Simulation summary

Q: What does r²SCAN+rVV10 give for the reaction CH3* + H* → CH4(g) (recombinative desorption) at neighbouring atoms of two dimers in one row (Ge-CH3 and Ge-H) on otherwise clean silicon (001)-(2×1) surface (surface cell area 2.36 nm²) (remark: this method missed its lab check on barriers; the reference surface relaxed to a lower form)?
A: The reaction barrier is 2.36 eV and the activation energy of the reverse reaction starting from the adsorbed products is 1.66 eV.

Task: estimate the rev-vdW-DF2//r²SCAN+rVV10 result for the reaction N-SiH2(NEt2)* + N → N-SiH(NEt2)* + NH (hydrogen abstraction by a radical; following N-H* + SiH2(NEt2)2 → N-SiH2(NEt2)* + HNEt2; the grafted Si is bonded to one NH of the surface) on β-Si3N4(0001) terminated with 6.0 NH2 and 6.0 NH groups per nm² (1.50 nm² surface cell) (remark: not checked against measurements).
Answer: E_a (from the adsorbed state) 0.17 eV, transition-state energy relative to the separated reactants 0.01 eV, E_a,rev (from adsorbed products) 0.21 eV and effective activation barrier E_eff (maximum height of any state above any preceding state, desorption included) 0.38 eV

Q: What does HSE06-D3(BJ)//r²SCAN+rVV10 with a ωB97M-V cluster correction give for the etch step (*Si)2(*SiF)SiF + NH3(g) → (*Si)2(*SiF)Si(NH2) + HF(g) (NH3 replacing F) on Si(100)-(2×1), with one F on each dimer atom (1.18 nm² cell) (remark: r2SCAN+rVV10 missed its lab check on barriers)?
A: The energy barrier from the adsorbed reactants to the transition state is 0.63 eV, the transition-state energy relative to the separated reactants is 0.07 eV, the reverse activation energy from an intermediate is 0.39 eV and the ΔE_overall (maximum of later-state minus earlier-state energy, incl. desorption) is 1.07 eV.

Task: estimate the ωB97M-V//r²SCAN+rVV10 with a CCSD(T) cluster correction result for the reaction O-H* + SiH2(NHtBu)2 → O-SiH2(NHtBu)* + tBuNH2 (first ligand exchange) on hydroxylated α-cristobalite SiO2(101) with 4.9 single silanols per nm² (surface cell area 1.63 nm²) (remark: r2SCAN+rVV10 missed its lab check on barriers).
Answer: activation barrier from the adsorbed state 0.41 eV, transition-state energy relative to the separated reactants -0.72 eV, activation energy of the reverse reaction starting from the adsorbed products 1.01 eV and ΔE‡_overall, largest rise from any state to a subsequent one, desorption step included 0.52 eV

Q: What does rev-vdW-DF2//r²SCAN+rVV10 give for the reaction C6H6N* + H2O → aniline + OH* at a full inhibitor layer of aniline (bound by aniline + OH* → C6H6N* + H2O; 3.9 per nm²) on a-Ta2O5 with a surface OH coverage of 4.7 per nm² (1.27 nm² surface unit cell) (remark: r2SCAN+rVV10 missed its lab check on layers' densities and losses; one patch of a glass that a learned potential made; the slab has a lower form)?
A: The E_a from the adsorbed state is 0.57 eV, the transition-state energy relative to the separated reactants is -0.22 eV, the reaction energy to the adsorbed products, relative to the separated reactants is -1.19 eV, the reaction energy from the separated reactants to the separated products is 0.02 eV and the byproduct desorption energy, E_des is 1.21 eV.

Task: estimate the RPBE//r²SCAN+rVV10 result for the reaction GaCH3(g) + H* → GaH(CH3)* (insertion in a surface bond) at a surface N atom on GaN(000-1) surface with hydrogen adatoms (0.75 ML H coverage, 1.05 nm² surface cell) (remark: not checked against measurements).
Answer: activation barrier from the adsorbed state 1.07 eV, transition-state energy relative to the separated reactants 0.60 eV and ΔE‡_rev 1.17 eV